{"compound": "Si2H6 adsorbed on Mo(321) precovered with 5.4 Si per nm²", "system": "1.11 nm² cell", "method": "rev-vdW-DF2", "remark": "an adsorbate has partly split; it may split as it lands", "q_ads (Bader) [e]": -0.68, "adsorption-induced work function shift Δφ [eV]": -0.04, "highest adsorbate normal-mode frequency (harmonic approximation) [cm-1]": 2107}